Computed values

Cleavage fracture on (211) planes in cubic molybdenum (Mo) [Im-3m, #229] was studied in DFT (r2SCAN) (remark: this method missed its lab check; leaves out plastic flow and lattice trapping), where its minimum Griffith mode-I fracture toughness over crack-front directions equals 1.46 MPa m^0.5 and its highest mode-I Griffith critical stress intensity KG among all crack-front directions equals 1.49 MPa m^0.5.